First-principles data

According to r2SCAN on r2SCAN+rVV10 geometries, reacted SiMeCl3 (split into CH3Cl2Si (on Hf and O) and Cl (on Hf)) on monoclinic HfO2(-111) hydroxylated to 2.3 bridged and 2.3 terminal OH groups/nm² (coverage 0.76 × 10¹⁴ cm⁻²) (remark: other products may be lower) has a shift of the vacuum level by the adsorbate (relative to the adsorbate-free surface) of 0.05 eV.